{"formula": "HfRh2Pt", "sg": "P4/mmm", "case": "lattice parameters set to HfRh2Ni values", "xc": "r²SCAN", "remark": "without LO-TO splitting", "highest zone-center phonon [cm⁻¹]": 244}
{"formula": "wolframite-type InVO4", "sg": "P2/c", "case": "+3% biaxial strain in the (001) plane", "xc": "BEEF-vdW", "energy relative to the unstrained cell [meV/atom]": 12.82, "mean in-plane stress, positive in tension [GPa]": 5.741}